Compound, Space group, Method, Result, experiment
NdRh₄Ga₄, P4/nmm, r2SCAN, calculated density 9.53 g cm⁻³; energy relative to competing phases -19 meV/atom; electronic density of states at the Fermi level N(E_F) 0.31 per eV per atom, -
SmRu₂Be₂, I4/mmm, r2SCAN, calculated density 8.10 g cm⁻³; energy relative to competing phases 224 meV/atom; electronic density of states at the Fermi level N(E_F) 0.76 per eV per atom, -
Hf₅Cd₂Sn₃B₆, R3m, r2SCAN, calculated density 10.30 g cm⁻³; energy relative to competing phases 32 meV/atom; atomization energy per atom 5.73 eV atom⁻¹; electronic density of states at the Fermi level N(E_F) 0.19 per eV per atom, -
Ba2YNbO6, Fm-3m, r2SCAN, calculated density 6.06 g cm⁻³; energy relative to competing phases -68 meV/atom; atomization energy per atom 6.56 eV atom⁻¹, density = 6.11 g/cm³